Computed values

Experiment gives ZnCu2GeSe4 (tetragonal) a band gap of 1.63 eV. We ran DFT-PBEsol on ZnCu₂GeSe₄ in Aem2 and found that its calculated energy gap is 0.0 eV.
We ran r2SCAN+rVV10 on Y4Sb3S in Pmm2 and found that its calculated energy gap is 0.0 eV.
We ran vdW-DF2 on MoWC in Pca2₁ (+0.8% uniaxial deformation along [001]) and found that its calculated energy gap is 0.0 eV.
We ran r2SCAN+rVV10 on GaPd₆Ba₂As in R3̄m (-1.5% uniaxial deformation along [0001]) and found that its calculated energy gap is 0.0 eV.
When ZnNi5 in P-62m is calculated with DFT-HSE06, the calculated energy gap is 0.0 eV.
When C₆H₁₈SSi₂ in C2/c (at a pressure of 6 GPa) is calculated with DFT (LDA), the calculated energy gap is 4.9 eV.
We ran DD-PBE0 on AlAgGeO₄ in I4̄ (under biaxial strain of +2.4% in the (001) plane, other dimensions fixed) and found that its calculated energy gap is 3.5 eV.
When NbTa₃K₄O₁₂ in Im3̄m (+1% equibiaxial strain in (111)) is calculated with HSE12, the calculated energy gap is 3.7 eV.